Calculated properties

According to r2SCAN, Li2FeCl4 (space group Cmmm) has a magnetization M of 0.0 μB/atom.
According to HSEsol, Al2Zn3Te6 (space group R3) has a theoretical lowest direct bandgap of 2.52 eV, a theoretical density of 5.20 g/cm^3 and an energy relative to competing phases of 20 meV per atom.